Computed values

* Au2BaGeTe4 (space group I222), (010)-oriented surface, thickness t = 11.9 Å: HSE calculated lowest direct band-gap energy E_dir 1.401 eV
* Zn4Pt5Zr (space group P4/mmm): vdW-DF3-opt2 average DOS within approximately ±0.2 eV of the Fermi level 0.354 states/eV per atom